{"formula": "wurtzite AlN(0001) capacitor with shorted IrAl(110) electrodes", "case": "8 cation planes thick, CsCl-type IrAl strained to fit the film, abrupt single-domain model, polarized from bottom to top, with one N vacancy in the outermost layer at the bottom interface, one per 83 Å², neutral cell, planes counted from the interface that the polarization points away from", "xc": "r2SCAN+rVV10", "remark": "not checked against measurements; the electrode is strained by up to 5.8%; an electrode reconstructed", "defect-induced band shift in cation layer 7 with respect to the Fermi level [eV]": 0.01, "defect-induced band shift in cation layer 8 with respect to the Fermi level [eV]": 0.02}
{"formula": "capacitor at V = 0 (film: wurtzite Al0.67Sc0.33N (0001), both electrodes: CoSi2 (111) with Si termination)", "case": "8 cation planes thick, ordered alloy with zigzag chains of the rarer cation, fluorite-type CoSi2 strained to fit the film, abrupt single-domain model, polarized from bottom to top, with one N vacancy in the outermost layer at the top interface, one per 83 Å², neutral cell, planes counted from the interface that the polarization points away from", "xc": "r2SCAN+rVV10", "remark": "not checked against measurements; an electrode reconstructed", "defect-induced band shift in cation layer 7 with respect to the Fermi level [eV]": -0.14, "defect-induced band shift in cation layer 8 with respect to the Fermi level [eV]": -0.04}